formula  theory  result
hexagonal ZrRuP  PBE  near-Fermi-level density of states (DOS, window half-width ≈ 0.2 eV) 0.627 states/eV per atom
B2 LiHg  PBE+D3  elastic stiffness coefficient c44 27.00 GPa; Voigt-Reuss-Hill Poisson ratio ν_VRH 0.275; longitudinal wave speed cL in a polycrystal 2.381 km/s; polycrystalline shear wave velocity 1.328 km/s; Debye temperature ΘD from the average sound velocity 169.0 K